At the harmonic transition-state theory on optB88-vdW//rev-vdW-DF2 level, *CH2CNH → *CH2CN + *H on RuAl(100) (Al-terminated) (remark: the same calculation in rev-vdW-DF2 missed its lab check on barriers) shows a log10 of the forward rate constant in s⁻¹ (200 °C) of -1.3, a log10 of the forward rate constant in s⁻¹ (300 °C) of 1.4, a log10 of the forward rate constant in s⁻¹ (400 °C) of 3.2, a log10 of the backward rate constant in s⁻¹ (300 °C, per site at unit coverages) of 0.7 and a log10 of the reaction probability per collision from the gas (300 °C) of 0.0.
According to r2SCAN-D4//ωB97X-D3(BJ), the gas-phase dissociation Ru(allyl)Br(CO)3 → Ru(allyl)Br(CO)2 + CO (remark: not checked against measurements) has a bond dissociation energy at 0 K of 1.58 eV.
At the RPBE on rescaled r2SCAN geometries level, a free-standing 1.18 nm thick (111) film of Al3Sc (Pm-3m) (5 atomic layers, with 3.5 O atoms/nm² adsorbed in an ordered layer on the top face) shows a density of states at the Fermi level (per atom of the conductor) of 0.365 states/(eV atom).
As measured, VSi2 (P6222) has a work function of 3.2 eV (298 K). According to r2SCAN+rVV10//rev-vdW-DF2, the (10-12) face of vanadium disilicide (VSi2) (P6_222, no. 180) (outer planes as cut: Si/VSi/V/VSi at depths of 0.0/0.4/0.8/1.2 Å) (remark: not checked against measurements) has a work function of 4.47 eV.
At the ωB97M-V//ωB97X-D3(BJ) level, the gas-phase dissociation GeF⁺ → Ge⁺ + F (remark: not checked against measurements) shows a dissociation energy at 0 K of 5.51 eV.
At the RPBE//rev-vdW-DF2 level, CN adsorbed on Mo/Si-terminated tetragonal MoSi2(110) (remark: the same calculation in rev-vdW-DF2 missed its lab check) shows a formation energy (against CH4(g), NH3(g) and H2(g)) of 2.81 eV.
According to harmonic transition-state theory on optB88-vdW//rev-vdW-DF2, the H-transfer step from adsorbed Ir(C2H5)Cl2 to the Ir(111) surface, Ir(C2H5)Cl2* → Ir(C2H4)Cl2* + H* (remark: the same calculation in rev-vdW-DF2 missed its lab check on barriers; further bonds break past the saddle) has a log10 of the forward rate constant in s⁻¹ (200 °C) of 12.9, a log10 of the forward rate constant in s⁻¹ (300 °C) of 12.8, a log10 of the forward rate constant in s⁻¹ (400 °C) of 12.8 and a log10 of the backward rate constant in s⁻¹ (300 °C, per site at unit coverages) of 9.8.
At the r²SCAN level, a Zn atom (bonded to 4 O; 3.44 Å from the defect) at interstitial H (charge +1; as a hydroxyl; nearest metals Zn at 2.5 Å, In at 2.6 Å, In at 2.9 Å, In at 3.1 Å and Ga at 3.2 Å) in amorphous In-Ga-Zn-O (In:Ga:Zn = 4:2:3) (remark: such values missed their lab check; a learned potential made the glass) shows a quadrupole coupling C_Q of ⁶⁷Zn of -14.7 MHz and a field-gradient asymmetry η of 0.84.
According to RPBE + defect scattering theory, off-center Cl on Y's site in Al3Y (P63/mmc) (remark: not checked against measurements; another form has nearly the same energy) has a residual resistivity in the dilute limit (averaged over directions) of 46.3 μΩ cm per at.%.
According to B2GP-PLYP-D3(BJ)//ωB97X-D3(BJ), the gas-phase ion-pair formation e⁻ + ZnEt(NMe2) → ZnEt⁺ + NMe2⁻ + e⁻ (remark: not checked against measurements) has a thermochemical threshold energy at 0 K of 9.39 eV.
According to r²SCAN, an O atom (bonded to 2 Ga; 3.87 Å from the defect) at an O vacancy holding one H (charge +1; as H on metal; the missing O was bonded to 1 In, 1 Ga and 1 Zn; nearest metals Ga at 2.0 Å, In at 2.1 Å, Zn at 2.7 Å, In at 3.1 Å and Ga at 3.4 Å) in amorphous InGaZnO4 (cooled at 270 K/ps) (remark: such values missed their lab check; a learned potential made the glass) has a quadrupole coupling C_Q of ¹⁷O of -5.55 MHz and a field-gradient asymmetry η of 0.84.
According to HSE06-D3(BJ)//r2SCAN+rVV10, the reaction O-H* + Ru(EtCp)2 → O-Ru(EtCp)* + EtCpH (Ru(EtCp)2 = bis(ethylcyclopentadienyl)ruthenium) at a full inhibitor layer of acetylacetone (enol) (bound by Hacac + OH* → C5H7O2* + H2O; 3.3 per nm²) on amorphous HfO2 film surface with an areal OH density of 6.7/nm² (1.19 nm² supercell) (remark: not checked against measurements; a higher saddle may lie on the way; a surface atom is drawn up, over an unknown barrier; an unconfirmed saddle; one patch of a glass that a learned potential made) has a transition-state energy (relative to the separated reactants) of 3.86 eV and a shift of the transition-state energy by the inhibitor (inhibited less uninhibited surface, each at its best site) of 3.13 eV.
At the optB88-vdW//rev-vdW-DF2 level, the splitting of Al(CH3)3* into Al(CH3)2* and CH3* on the aluminum-terminated (001) face of theta-CuAl2 already bearing 2.2 acetylacetonate groups per square nanometer (1.83 nm² cell, acac: acetylacetonate) (remark: the same calculation in rev-vdW-DF2 missed its lab check on clean surfaces' barriers; the layer has a lower arrangement that the search missed; the layer rearranges into a higher form than its reference, and a lower one may exist; the barrier may be too low, as DFT didn't follow the whole path; getting through the layer probably has a higher barrier) shows an activation barrier from the adsorbed reactant of 1.11 eV and an energy of the transition state relative to the gas-phase reactant of 0.49 eV.
At the r2SCAN + dilute-defect thermodynamics level, antisite Si on the Pd sublattice in palladium silicide (Pd2Si) (P-62m, no. 189) (Pd site, Wyckoff position 3g) (remark: not checked against measurements; the crystal distorts easily, so it may depend on the cell; may depend on the cell's size) shows an effective formation energy at low temperature (stoichiometric crystal) of 2.03 eV.
At the transition-state theory with Eckart tunneling on ωB97M-V//ωB97X-D3(BJ) level, the vapor-phase oxidative addition (OA) step Ni(PF3)3 + SiH4 → NiH(SiH3)(PF3)3 (remark: this method missed its lab check on rates; part of the path wasn't followed, so the barrier may be higher; needs a change of spin, so may be far slower; may be far slower at low pressure; a path in another spin may be far faster) shows a log10 of the rate constant in cm³ molecule⁻¹ s⁻¹ (100 °C, triplet path, high-pressure limit) of -38.3, a log10 of the rate constant in cm³ molecule⁻¹ s⁻¹ (200 °C, triplet path, high-pressure limit) of -32.8, a log10 of the rate constant in cm³ molecule⁻¹ s⁻¹ (300 °C, triplet path, high-pressure limit) of -29.1 and a log10 of the rate constant in cm³ molecule⁻¹ s⁻¹ (400 °C, triplet path, high-pressure limit) of -26.6.
At the PBEsol level, N atoms dispersed at random in the lattice interstices of tantalum metal (Ta) (Im-3m, no. 229) (N_defects/N_sites = 12.0/100) shows a typical distance from N to the nearest N of 3.69 Å, a typical distance from N to the nearest Ta of 2.01 Å and a typical distance from Ta to the nearest Ta of 2.76 Å.
According to r2SCAN+rVV10, tetrakis(ethylmethylamido)hafnium adsorbed on bare TiSi2 (C54) (001) (1.57 nm² supercell) (remark: not checked against measurements; includes a rearrangement of the surface; the slab has a lower form) has a molecular adsorption energy (negative if bound) of -3.25 eV.
According to r2SCAN+rVV10, tetrakis(tert-butoxo)hafnium adsorbed on a full inhibitor layer of acetic acid (bound by AcOH + NH2* → C2H3O2* + NH3; 4.3 per nm²), less one molecule per cell, on a-Si3N4 surface bearing 4.3 NH2 groups and 4.3 NH groups per nm² (1.16 nm² supercell) (remark: crowded by its periodic images; one patch of a glass that a learned potential made; the slab has a lower form) has a shortest distance from the molecule's Hf to an inhibitor's O of 2.31 Å, a height of the precursor's Hf above the undisturbed layer's top heavy atom of 2.0 Å and a net Bader charge of the adsorbed molecule of 0.00 e.
At the scalar-relativistic LDA level, an isolated pair of neutral F and Re atoms (lowest electronic state found, spin-unrestricted) (remark: unlike r2SCAN's) shows a net number of unpaired spins (1.4 Å apart) of 0.00.
At the r2SCAN-D4/SMD//B3LYP-D4 with no outer waters level, the aqueous conversion of [Pb(H2O)6]²⁺ (distorted pentagonal pyramidal, singlet) to [Pb(H2O)3]²⁺ (trigonal pyramidal, singlet) (balanced with H2O(l)) (remark: not checked against measurements) shows a standard Gibbs energy change at 25 °C of 7.3 kJ/mol.
According to r2SCAN-D4//PBE0-D3(BJ), the gas-phase reaction Zn(C2H5)(acac) → Zn(acac) + C2H5 (acac: acetylacetonate) (remark: not checked against measurements) has a reaction enthalpy at 298 K of 261.4 kJ/mol.
At the PBE0-D3(BJ)//ωB97X-D3(BJ) level, the gas-phase dissociative electron attachment e⁻ + ZnEt(OMe) → Zn(OMe) + C2H5⁻ (remark: not checked against measurements) shows a thermochemical threshold energy at 0 K of 3.21 eV.
According to HSE06, interstitial palladium within the layer of free-standing single-layer 2H-WSe2 (remark: the same atoms are lower as another defect; such values missed their lab check) has a transition level above valence band (0/-1) of 1.54 eV, a transition level below conduction band (0/-1) of 0.53 eV, a transition level relative to the vacuum level (0/-1) of -3.93 eV, a transition level above valence band (-1/-2) of 1.76 eV, a transition level below conduction band (-1/-2) of 0.32 eV and a transition level relative to the vacuum level (-1/-2) of -3.71 eV.
According to r2SCAN+rVV10//rev-vdW-DF2, the H-transfer step from adsorbed NHN to the Ru(10-11) surface, NHN* → N2* + H* (remark: not checked against measurements) has a reaction energy (each species adsorbed separately) of -0.37 eV.